{"formula": "NiCoSi₄", "sg": "No. 12", "case": "(100) facet, 12.4 Å thick film", "xc": "DFT-PBE", "surface energy per unit area [J/m²]": 1.30}
{"formula": "MoTaCN", "sg": "No. 187", "case": "(11-20) facet, 9.0 Å thick film", "xc": "DFT-PBE", "remark": "doubtful: it includes the strain energy of another functional's geometry", "surface energy per unit area [J/m²]": 1.22}
{"formula": "Ag2In", "sg": "R3m", "case": "(11-20) surface, 9.1 Å film", "xc": "DFT-PBE", "remark": "doubtful: it includes the strain energy of another functional's geometry", "surface energy per unit area [J/m²]": 0.50}
{"formula": "NbHfCN", "sg": "No. 160", "case": "(11-20) facet, 9.4 Å thick film", "xc": "r2SCAN+rVV10", "remark": "doubtful: it includes the strain energy of another functional's geometry", "surface energy per unit area [J/m²]": 3.34}
{"formula": "6H-ZnS", "sg": "P63mc", "case": "(10-10) surface, 11.1 Å film", "xc": "DFT-PBE", "surface energy per unit area [J/m²]": 0.74}
{"formula": "CoNiIn2", "sg": "P4/mmm", "case": "(110) surface, 4.3 Å film", "xc": "DFT (LDA)", "surface energy per unit area [J/m²]": 1.33}
{"formula": "ilmenite cadmium titanium oxide", "case": "(10-11) facet, 13.0 Å thick film", "xc": "DFT-PBEsol", "surface energy per unit area [J/m²]": 1.08}
{"formula": "ZnCdSe₂", "sg": "No. 160", "case": "(11-20) facet, 4.2 Å thick film", "xc": "DFT-r2SCAN", "remark": "doubtful: it includes the strain energy of another functional's geometry", "surface energy per unit area [J/m²]": 0.29}
{"formula": "MoNi3", "sg": "Pmmn", "case": "(100) surface, 6.4 Å film", "xc": "MACE-MPA-0 (machine-learned potential)", "surface energy per unit area [J/m²]": 2.28}
{"formula": "HfZrN2", "sg": "P-6m2", "case": "(11-20) surface, 7.9 Å film", "xc": "DFT-r2SCAN", "remark": "doubtful: it includes the strain energy of another functional's geometry", "surface energy per unit area [J/m²]": 2.63}
{"formula": "GeSnO₄", "sg": "No. 65", "case": "(010) facet, 13.3 Å thick film", "xc": "TPSS", "remark": "doubtful: it includes the strain energy of another functional's geometry", "surface energy per unit area [J/m²]": 1.01}
{"formula": "L10 NiFe", "case": "(110) facet, 7.0 Å thick film", "xc": "EAM (force field)", "surface energy per unit area [J/m²]": 1.90}
{"formula": "AlIn₂P₂As", "sg": "No. 8", "case": "(010) facet, 4.1 Å thick film", "xc": "SCAN", "remark": "doubtful: it includes the strain energy of another functional's geometry", "surface energy per unit area [J/m²]": 0.61}
{"formula": "Cd3SeTe2", "sg": "Imm2", "case": "(010) surface, 6.9 Å film", "xc": "Stillinger-Weber (force field)", "surface energy per unit area [J/m²]": 0.61}
{"formula": "Pt2Si", "sg": "P-62m", "case": "(10-10) surface, 11.2 Å film", "xc": "r2SCAN+rVV10", "remark": "doubtful: it includes the strain energy of another functional's geometry", "surface energy per unit area [J/m²]": 1.88}
{"formula": "Ga4AlSb5", "sg": "R3m", "case": "(11-20) surface, 8.8 Å film", "xc": "r2SCAN+D3(BJ)", "remark": "doubtful: it includes the strain energy of another functional's geometry", "surface energy per unit area [J/m²]": 0.69}
{"formula": "GeSi₃C₃Sn", "sg": "No. 156", "case": "(11-20) facet, 5.1 Å thick film", "xc": "PET-OMAD-S (machine-learned potential)", "surface energy per unit area [J/m²]": 1.31}
{"formula": "ThCu2Si2", "sg": "P4/nmm", "case": "(100) surface, 6.1 Å film", "xc": "MACE-MPA-0 (machine-learned potential)", "surface energy per unit area [J/m²]": 1.30}
{"formula": "GeSiCSn", "sg": "No. 156", "case": "(11-20) facet, 3.7 Å thick film", "xc": "PET-OMAD-S (machine-learned potential)", "surface energy per unit area [J/m²]": 0.92}
{"formula": "anti-Ruddlesden–Popper Bi₂Ca₄O", "case": "(100) facet, 7.0 Å thick film", "xc": "DFT-r2SCAN", "remark": "doubtful: it includes the strain energy of another functional's geometry", "surface energy per unit area [J/m²]": 0.99}
{"formula": "CuAgAs₂S₂", "sg": "No. 31", "case": "(100) facet, 7.8 Å thick film", "xc": "DFT-PBE", "surface energy per unit area [J/m²]": 0.32}
{"formula": "PtCo₂Ir", "sg": "No. 119", "case": "(100) facet, 5.5 Å thick film", "xc": "DFT-PBE", "remark": "doubtful: it includes the strain energy of another functional's geometry", "surface energy per unit area [J/m²]": 2.71}
{"formula": "CoNiAl2", "sg": "P21", "case": "(100) surface, 4.6 Å film", "xc": "DFT-r2SCAN", "remark": "doubtful: it includes the strain energy of another functional's geometry", "surface energy per unit area [J/m²]": 2.05}
{"formula": "B2 nickel monoaluminide", "case": "(110) facet, 18.4 Å thick film", "xc": "DFT-PBE", "surface energy per unit area [J/m²]": 1.59}
{"formula": "naquite (iron monosilicide)", "case": "(001) facet, 4.4 Å thick film", "xc": "DFT-PBE", "remark": "doubtful", "surface energy per unit area [J/m²]": 2.00}
{"formula": "Hf2TiC3", "sg": "P-3m1", "case": "(10-10) surface, 11.1 Å film", "xc": "DFT-r2SCAN", "remark": "doubtful: it includes the strain energy of another functional's geometry", "surface energy per unit area [J/m²]": 4.16}
{"formula": "AuMg₃", "sg": "No. 194", "case": "(0001) facet, 4.3 Å thick film", "xc": "AM05", "remark": "doubtful: it includes the strain energy of another functional's geometry", "surface energy per unit area [J/m²]": 0.88}
{"formula": "PtZrSi₂", "sg": "No. 31", "case": "(010) facet, 11.5 Å thick film", "xc": "DFT-r2SCAN", "surface energy per unit area [J/m²]": 1.86}
{"formula": "AlInN₂", "sg": "No. 33", "case": "(100) facet, 11.4 Å thick film", "xc": "DFT (LDA)", "remark": "doubtful: it includes the strain energy of another functional's geometry", "surface energy per unit area [J/m²]": 1.99}
{"formula": "Ni₂KSe₂", "sg": "No. 139", "case": "(100) facet, 3.9 Å thick film", "xc": "DFT-r2SCAN", "surface energy per unit area [J/m²]": 0.35}
{"formula": "Zn₂AuCo", "sg": "No. 123", "case": "(110) facet, 4.4 Å thick film", "xc": "DFT-PBE", "surface energy per unit area [J/m²]": 0.90}
{"formula": "NbTaC₂", "sg": "No. 12", "case": "(100) facet, 17.8 Å thick film", "xc": "DFT-PBEsol", "surface energy per unit area [J/m²]": 1.75}